Formula & Case & Functional & Remark & Segregation energy from a substitutional site in bulk Ag (negative if bound) [eV] \\
\hline
Ga-doped Ag Σ5 (210)[001] symmetric tilt grain boundary (fcc) & Ag substitutional site, 2.2 Å off the boundary plane, 1 solute/0.75 nm² & r2SCAN meta-GGA & this method missed its lab check & -0.28 \\